According to r²SCAN, an O atom (bonded to 2 In and 2 Zn at 1.97 to 2.21 Å) in low-density a-InGaZnO₄ model with ρ = 5.53 g·cm⁻³ (pristine structure from quench run 3) (remark: such values missed their lab check; a learned potential made the glass) has a C_Q(¹⁷O) of -1.26 MHz and a quadrupolar asymmetry parameter ηQ of 0.59.
At the transition-state theory on HSE06-D3(BJ)//r²SCAN+rVV10 level, the reaction OH* + OctSH → C8H17S* + H2O (OctSH = 1-octanethiol) on amorphous SiO₂ surface with an OH density of 4.1 nm⁻² (10 Pa gas pressure, 2.90 nm² cell) (remark: not checked against measurements; one patch of a glass that a learned potential made; the slab has a lower form) shows an Arrhenius-form activation energy for release of the gaseous product from the surface at 250 °C of 0.46 eV and a log10 of the first-order rate constant for desorption of the gaseous product in s⁻¹ at 250 °C of 11.0.